Formula  Space group  Case  Functional  Remark  Result  measured
ordered Hf₀.₈₇₅Zr₀.₁₂₅O₂  P1̄, no. 2  (001) slab, outermost layer 2 O, subsurface HfZr, from the bulk band edges  HSE06  -  ionization potential 7.58 eV  -
Mg₂B₂₄C  P4̄n2, no. 118  C-site Al (AlC)  r2SCAN with HSE06 band edges  further charges may be stable  unpaired electron number in the q = +3 state 0.00; unpaired electron number in the q = +1 state 0.00; unpaired electron number in the q = 0 state 1; unpaired electron number in the q = -1 state 0.00  -
bixbyite In₂O₃  -  Si–H defect pair (Si_{In}–Hᵢ)  r²SCAN  -  binding energy of the complex (Si_{In}[+] + Hᵢ[+] ⇌ (Si_{In}-Hᵢ)[2+], positive means attraction) 0.22 eV  -
AlN  -  Zr–Zr defect pair (ZrAl–ZrAl)  HSE06  -  (-/2-) thermodynamic transition level above the valence band edge 5.49 eV; (-/2-) thermodynamic transition level below the conduction band edge 0.10 eV  -
BaMgTe2O7  Ama2  S on O's site, site 8c at 0.01 0.14 0.69  r2SCAN with HSE06 band edges  further charges may be stable  (2+/0) thermodynamic transition level above the valence band edge 1.71 eV; (2+/0) thermodynamic transition level below the conduction band edge 2.10 eV  -
Al₂.₅Ru₁.₅C₃  R3̄m, no. 166  random-alloy phase  r²SCAN  -  atomic volume 11.7 Å^3/atom  -
Y3Si2O8Cl  Pnma  (110) surface, ending in 2 O (out of O3Cl) over OCl (out of O3Cl) and O, from the bulk band edges  HSE06  -  ionization potential 8.52 eV  -
Ca₂Cu  Pnma, no. 62  (100) slab, outermost layer half a layer of Ca, subsurface half a layer of Ca and Cu  r2SCAN+rVV10  -  outward relaxation of surface Ca atoms relative to the slab center -0.19 Å  -
Fe₂VGa  Fm3̄m, no. 225  -  r²SCAN  -  net spin moment 0.00 μB/atom  -
wurtz-stannite Cu₂ZnSiS₄  -  vacant S site (VS), site 4b at 0.24 0.83 0.87  r2SCAN with HSE06 band edges  further charges may be stable  unpaired electron number in the q = +2 state 0.00; unpaired electron number in the q = 0 state 0.00; unpaired electron number in the q = -1 state 1; unpaired electron number in the q = -2 state 0.00  -
LaPd₂Al₂  P4/nmm, no. 129  (001) slab, outermost layer La, subsurface Pd  r²SCAN  -  electron work function 2.18 eV  -
karrooite (MgTi₂O₅)  -  O-site Cl (ClO), site 8f at 0 0.05 0.11  r2SCAN with HSE06 band edges  further charges may be stable  unpaired electron number in the q = +1 state 0.00; unpaired electron number in the q = 0 state 1  -
β-Ga₂O₃  C2/m, no. 12  Li–Li defect pair (LiGa–LiGa)  HSE06  Li_Ga–Li_Ga(-4) may not be converged  net spin moment at charge -4 0 μ_B  -
Dy₂O₂(CN₂)  P3̄m1, no. 164  (0001) slab, outermost layer O, subsurface Dy  r²SCAN  -  specific surface energy 1.09 J m⁻²  -
orthorhombic LiInSe₂  -  Se on the In site (SeIn), in the growth that favours it most  r2SCAN+rVV10 with HSE06 band edges  -  formation energy in the +2 charge state with the Fermi level at the valence band maximum 0.77 eV; formation energy in the +1 charge state with the Fermi level at the valence band maximum 0.56 eV; formation energy in the 0 charge state with the Fermi level at the valence band maximum 1.61 eV; formation energy in the -1 charge state with the Fermi level at the valence band maximum 3.05 eV; formation energy in the -2 charge state with the Fermi level at the valence band maximum 5.72 eV; formation energy in the -3 charge state with the Fermi level at the valence band maximum 8.16 eV  -
CaGeO3 perovskite  Pnma  -  r²SCAN  -  energy above the ground-state hull 65 meV atom⁻¹; cohesive energy per atom 5.37 eV per atom; density 5.15 g/cm^3  density 5.17 g/cm³ (perovskite)